Calculated properties

- AgY2Ge2 [P4/mbm]: PET-OMat-S (machine-learned potential) elastic stiffness c44 63.64 GPa, Voigt-Reuss-Hill Poisson ratio ν_VRH 0.257, isotropic aggregate V_P 4.637 km s⁻¹, shear sound speed (polycrystalline) 2.653 km s⁻¹, elastic Debye temperature θ_D 313.7 K
- ordered In0.6Ga0.4P0.6As0.4 [R3m], at 4 GPa: B3LYP calculated min. direct gap 1.376 eV
- CdHg3Br8 [P-42m], +2% biaxial strain in the (001) plane: PBE0@PBE calculated min. direct gap 3.282 eV
- Ni9Pt2Mn [P4/mmm]: r2SCAN meta-GGA calculated bandgap energy 0.00 eV
- AuSbAsCl [R3m]: AM05 formation energy 0.03 eV/atom
- ordered InGa0.5Al0.5S3 [P-6m2]: r2SCAN meta-GGA unit-cell parameter a 3.953 angstrom, lattice parameter c 15.44 angstrom, density 4.120 g/cc, nearest-neighbor distance averaged over all atoms 2.442 angstrom, distance from aluminum to the closest atom in its first coordination shell 2.283 angstrom, longest center-to-vertex distance in the Al coordination polyhedron 2.461 angstrom
- Cu3Au-type Ni3Mn: MACE-MPA-0 (machine-learned potential) formation energy -0.13 eV/atom
- hexagonal diamond Si [P63/mmc]: DFT (PBE) Hill shear modulus 61.78 GPa, Young's modulus E in the Hill approximation 150.3 GPa, elastic stiffness c11 181.2 GPa, elastic stiffness c12 48.35 GPa, elastic stiffness c13 32.76 GPa; vs expt.: Si (Fd-3m): shear modulus 64.1 GPa, Young's modulus 170 GPa (single crystal, LSI chip)
- NbTiV2O8 [Pm]: RPBE DOS within ~0.4 eV of E_F 0.354 states/eV per atom, spin polarisation of the electronic states near the Fermi level 93.68 %, highest spin moment of any atom 1.416 μB
- CSiO4 [F-43m]: MACE-MPA-0 (machine-learned potential) formation energy -1.84 eV/atom
- ordered Ni2Ge0.5Si0.5 [P-6m2]: DFT (PBE) volume per atom 11.5 Å3/atom
- Fe2Co3Ag3 [P4mm], +0.75% uniaxial strain along [001]: r2SCAN+rVV10 (remark: doubtful) spin polarisation of the electronic states near the Fermi level -67.43 %
- InB7N8 [Imm2]: vdW-DF (remark: doubtful: it includes the strain energy of another functional's geometry) formation energy -0.65 eV/atom
- ZrMo2ReS8 [P3m1], +2.4% biaxial strain in the (0001) plane: GFN1-xTB (tight binding) (remark: doubtful: it relaxed to a cell whose proportions differ from the given one's by over 8%) DOS within ~0.4 eV of E_F 0.280 states/eV per atom, elastic strain energy 11.87 meV per atom, mean in-plane normal stress in the tension-positive convention 4.146 GPa
- HfZrO4 [Pmmn]: DFT (PBEsol) (remark: doubtful: it includes the strain energy of another functional's geometry) formation energy -3.60 eV/atom
- InS (indium(II) sulfide), 2D slab, +1.6% uniaxial strain in its plane, at right angles to a shortest lattice vector, other dimensions held: HSE06 hybrid DFT calculated min. direct gap 2.513 eV
- Cs2SnBr6 (cesium hexabromostannate(IV)) [Fm-3m], on the lattice of Cs2SnI6: DFT (PBE) calculated min. direct gap 1.766 eV
- FePtNi6 [P4/mmm], +2% uniaxial strain along [100]: EAM (force field) volume per atom 11.2 Å3/atom
- BN (boron nitride) [F-43m]: GW (G₀W₀@PBE) calculated bandgap energy 6.03 eV; vs expt.: band gap 6.1 eV (cubic)
- K2Na2H4SeS3 [Cm]: PET-OMAD-S+D3(BJ) (machine-learned potential) (remark: doubtful: it relaxed to a cell whose proportions differ from the given one's by over 8%) volume per atom 18.7 Å3/atom
- ordered Ge0.125Si0.875 [Pm]: DFT (PBEsol) volume per atom 20.3 Å3/atom
- La5Si3 [I4/mcm], +3.6% shear strain between [100] and [001]: DFT (PBEsol) DOS within ~0.4 eV of E_F 0.951 states/eV per atom, elastic strain energy 3.301 meV per atom, shear component of the stress tensor 1.121 GPa
- SbGaSe2Te [R3m]: DFT-LDA (remark: doubtful: it includes the strain energy of another functional's geometry) formation energy -0.25 eV/atom
- β-stannous telluride, +1% biaxial strain in the (110) plane: DFT (PBEsol) (remark: without LO-TO splitting) highest-frequency Γ mode without LO–TO splitting 31 cm^-1; vs expt.: unstrained SnTe (rock salt, Fm-3m): zone-centre TO phonon 3.2 meV, or 25.8 cm⁻¹ (4 K)